1. Nb3NaO8 in Pmmn, No. 59: HSE computed direct gap Eg^dir 4.30 eV, computed fundamental gap including spin–orbit effects 4.14 eV
2. V3TaC in Pnma, No. 62, (102) face: r²SCAN WF 4.08 eV
3. Ga3RuY3 in C2/m, No. 12: r²SCAN E_form -0.69 eV atom⁻¹
4. TiMgBi2O6 in R3, No. 146: r2SCAN+rVV10 mass density 7.86 g/cm^3, E_hull (compound itself excluded from the hull) 6 meV per atom, E_coh 5.19 eV atom⁻¹
5. Au7BiSr20O32 in Fmm2, No. 42, non-spin-polarized: r2SCANh computed band gap 2.28 eV
6. Sn2Hf4CN in P-3m1, No. 164: r²SCAN fully quasi-harmonic mean linear thermal expansivity at T = 300 K computed with r2SCAN 8.8 ppm/°C, degree of cancellation of the positive thermal expansivity contribution by negative-γ phonon modes at T = 300 K (r2SCAN meta-GGA) 0.00 %
7. ZrCl in R-3m, No. 166: r2SCAN+rVV10 total magnetic moment per atom 0.00 μB per atom
8. AgCdInSe3 in Cm: r2SCAN+rVV10 bulk modulus B 53 GPa
9. GaMg2CuSe4 in I-42m, No. 121: r2SCAN+rVV10 total magnetic moment per atom 0.00 μB per atom
10. Y4Co4Ga in C2/m, (100) surface: r²SCAN oxygen adsorption energy calculated with the r²SCAN functional -2.314 eV
11. La3Ru2Sn3 in C2/m: r²SCAN mass density 7.75 g/cm^3, E_hull (compound itself excluded from the hull) 21 meV per atom, E_coh 4.93 eV atom⁻¹, electronic density of states at the Fermi level N(EF) 0.59 per eV per atom
12. BiAu2Ca2 in Cmmm, No. 65: r2SCAN+rVV10 average formation energy E_f for a vacancy set 1.17 eV
13. Ti2MoIr in Fm-3m: r²SCAN mass density 10.59 g/cm^3, E_hull (compound itself excluded from the hull) -30 meV per atom, E_coh 6.21 eV atom⁻¹, electronic density of states at the Fermi level N(EF) 0.94 per eV per atom
14. Sn3Ti12GeO32 in C2, No. 5, (010) face: r²SCAN surface energy per unit area 1.27 J m-2
15. MgTeO4 in P2/c, No. 13: r²SCAN G 85 GPa, E 213 GPa
16. Ru3Mg2O8 in C2/m, No. 12: r²SCAN (remark: the magnetic order is undecided) total magnetic moment per atom 0.31 μB per atom